Calculated properties

r²SCAN gives Hf₃MoC₂N₂ (C2) a density of states within about 0.4 eV of the Fermi level of 0.309 states/eV per atom. HSE06 predicts that the (10-10) surface of Hf3Zr3AuSb2 (P-62m) (20.0 Å film) has a density of states within about 0.2 eV of the Fermi level of 0.665 states/eV per atom. When NiTiO3 (R-3) is measured, the ordered moment is 2.25 μB (ilmenite, for Ni). TASK predicts that ilmenite NiTiO₃ (remark: not the ground state) has a largest spin moment on one atom of 1.681 μB. HSE06 gives Ti₃Au₅ (P4/mmm) a calculated band gap of 0.0 eV. HSE12 gives Cu(Ag) (site 3 of 3) in Ag₆Zn₆Sn (C2/m) (1 out of 12) a density of states within about 0.4 eV of the Fermi level of 0.211 states/eV per atom. HSE06 gives a nanosheet of InSbSe₃ an ionization potential of 5.5 eV. HSE06 predicts that Sn(As) in a sheet of Co₂AsTe₂ (1 out of 7) (remark: doubtful: it includes the strain energy of another functional's geometry) has a substitution energy of 1.0 eV. r²SCAN predicts that Sr₂Ir₂Sn (C2/c) has a density of states within about 0.2 eV of the Fermi level of 0.214 states/eV per atom.